Relaxed structures from a DFT study of the ligand transfer F* + Sn(acac)2 → acac* + SnF(acac), which hands acac to the added Zn atom (originally bonded to 5 F) on ZnF2(110) with one added ZnF2 unit

They can include metastable forms and reference structures, such as a clean host or a free molecule. Learned potentials proposed many of the starting structures, and made any amorphous part.

A slab (C5F97H7O2Zn49), relaxed in r2SCAN+rVV10 with the first 40 atoms held:
160
Lattice="13.2354 0 0 6.6177 12.4841 0 0 0 30" pbc="T T F"
F 0.038 0 6
F 6.654 0 6
F 6.655 3.121 6
F 13.273 3.121 6
F 6.655 6.242 6
F 13.272 6.242 6
F 6.656 9.364 6
F 13.272 9.363 6
F 4.474 1.561 6.997
F 11.092 1.561 6.997
F 4.474 4.682 6.997
F 11.091 4.682 6.997
F 4.474 7.803 6.997
F 11.091 7.803 6.997
F 11.091 10.924 6.997
F 17.709 10.924 6.997
Zn 6.56 1.561 7.133
Zn 13.178 1.561 7.133
Zn 6.56 4.682 7.133
Zn 13.178 4.682 7.133
Zn 6.56 7.803 7.133
Zn 13.178 7.803 7.133
Zn 6.56 10.924 7.133
Zn 13.178 10.924 7.133
F 2.024 1.561 7.246
F 8.642 1.561 7.245
F 8.642 4.682 7.246
F 15.259 4.682 7.246
F 8.642 7.803 7.246
F 15.259 7.803 7.245
F 8.642 10.924 7.246
F 15.259 10.924 7.246
Zn 3.267 0 7.312
Zn 9.885 0 7.311
Zn 3.267 3.121 7.311
Zn 9.884 3.121 7.311
Zn 9.884 6.242 7.312
Zn 16.502 6.242 7.311
Zn 9.884 9.363 7.312
Zn 16.502 9.363 7.311
F 13.076 6.252 8.543
F 13.079 9.354 8.547
F 13.081 0 8.559
F 6.464 3.122 8.555
F 13.08 3.125 8.557
F 6.464 6.244 8.559
F 6.468 9.362 8.563
F 13.081 12.478 8.558
F 3.402 3.118 9.261
F 10.013 3.151 9.262
F 3.379 6.245 9.265
F 10.02 6.27 9.288
F 10.021 9.334 9.292
F 16.612 9.362 9.265
F 10.016 12.459 9.264
F 16.638 12.482 9.26
F 1.316 1.563 10.433
F 7.933 1.56 10.426
F 14.559 4.672 10.416
F 14.557 10.928 10.43
Zn 3.304 1.557 10.536
Zn 9.924 1.563 10.525
F 7.928 4.688 10.473
Zn 13.224 6.222 10.508
F 7.936 7.801 10.499
F 14.548 7.803 10.485
Zn 13.227 9.381 10.517
F 7.933 10.922 10.463
Zn 6.614 0.009 10.564
Zn 6.614 3.122 10.554
Zn 13.232 3.112 10.565
Zn 3.306 4.678 10.553
F 5.284 4.675 10.649
Zn 9.92 4.712 10.597
Zn 6.608 6.246 10.557
F 5.282 7.808 10.644
Zn 16.541 7.802 10.555
Zn 6.616 9.363 10.567
Zn 9.923 10.903 10.593
Zn 16.543 10.924 10.557
Zn 6.616 12.482 10.562
F 5.29 1.559 10.66
F 11.91 1.561 10.666
F 11.921 4.672 10.665
Zn 9.927 7.801 10.676
F 11.944 7.806 10.731
F 11.921 10.929 10.672
F 18.522 10.928 10.657
F 3.206 0.033 11.833
F 9.822 3.087 11.816
F 16.437 12.481 11.849
F 3.212 3.126 11.856
F 9.884 6.222 11.922
F 16.468 6.239 11.86
F 9.854 9.392 11.923
F 16.468 9.361 11.86
F 13.469 6.15 12.509
F 13.452 9.439 12.537
F 0.105 0.02 12.563
F 6.791 0.024 12.57
F 6.7 3.093 12.556
F 13.418 3.107 12.576
F 6.626 6.237 12.555
F 6.673 9.382 12.565
Zn 13.366 7.785 13.645
F 11.311 7.781 13.734
F 11.252 11.004 13.749
Zn 3.357 0.032 13.786
Zn 3.308 3.134 13.805
Zn 9.955 3.096 13.76
F 11.254 4.606 13.759
Zn 3.374 6.238 13.806
Zn 16.621 9.363 13.806
Zn 16.543 12.467 13.798
F 11.194 1.543 13.887
F 4.585 1.59 13.933
F 8.718 4.63 13.906
F 4.571 4.661 13.944
Zn 6.663 4.671 13.944
F 8.725 7.774 13.911
Zn 9.92 9.403 13.941
F 17.802 10.942 13.928
Zn 6.661 1.552 14.006
Zn 13.27 1.574 13.995
Zn 13.266 4.688 13.997
Zn 9.975 6.215 13.983
F 4.588 7.794 13.986
Zn 6.702 7.799 13.994
F 15.366 7.807 14.046
Zn 6.672 10.945 13.995
Zn 13.25 10.923 13.991
F 8.72 11.031 14.034
F 8.743 1.532 14.133
F 2.119 1.592 14.133
F 15.334 10.872 14.142
F 15.344 4.722 14.156
F 13.168 0.025 15.14
F 6.65 3.126 15.133
F 6.657 6.214 15.121
F 13.165 6.388 15.073
F 13.113 9.202 15.107
F 6.607 9.372 15.12
F 13.165 3.152 15.16
F 13.216 12.455 15.151
F 10.365 9.264 15.798
H 10.587 3.46 16.021
O 10.536 6.311 15.95
Zn 11.749 7.961 16.035
H 8.97 4.25 16.154
C 9.934 4.097 16.639
C 10.653 5.393 16.86
H 9.784 3.558 17.572
O 12.444 7.66 17.778
C 11.412 5.518 18.016
C 12.24 6.586 18.421
H 11.381 4.67 18.684
H 14.046 6.482 19.524
C 12.972 6.474 19.724
H 12.714 5.576 20.278
H 12.756 7.358 20.327
